## Zr2HfSe3Te3 [P31m]
r2SCAN results
remark: doubtful: it includes the strain energy of another functional's geometry
ΔE_mix vs. P3m1 ZrSeTe and P3m1 HfSeTe: -0.054 meV per atom